Simulation summary

## cesium plutonium chloride CsPu2Cl7 (Cmmm, #65)
HSE06 results
calculated least direct gap: 3.48 eV

## TaMnP (P21/m)
r2SCAN results
calculated band gap with spin-orbit coupling: 0.00 eV